First-principles data

Calculations on HgHfO₃ in R-3c, rhombohedral with rev-vdW-DF2 (remark: doubtful: it includes the strain energy of another functional's geometry) yield an enthalpy of formation of -2.38 eV per atom.
With TM, we obtain for CsTl2I3 in P-3m1 an atomic volume of 46.4 A^3/atom.
With GGA-PBEsol, we obtain for Ta₃ZrW₂ in P4/mmm, tetragonal (uniaxial [001] strain of +2%) (remark: without LO-TO splitting) a highest-frequency Γ mode without LO–TO splitting of 183 cm^-1.
Calculations on In3Al3P5N in P3m1 with GGA-PBEsol yield a softest optical mode frequency at q = 0 (negative if unstable) of 38.61 cm^-1.
Calculations on IrIn₂ in Fm-3m, cubic with vdW-DF-C09 yield a softest optical mode frequency at q = 0 (negative if unstable) of 149.1 cm^-1.
Calculations on Mg₂CoAl₃ in P6₃/mmc, hexagonal with r²SCAN+rVV10 yield an enthalpy of formation of -0.16 eV per atom.
Calculations on MnInNO in Pmc2₁, orthorhombic with PBEsol+SOC (remark: not the ground state) yield a magnetization M of 1.21 Bohr magnetons per atom.
Calculations on A15 Mo₃Al in Pm-3n, cubic with MS1 yield a N(E) within ~0.4 eV of E_F of 0.425 states/eV per atom.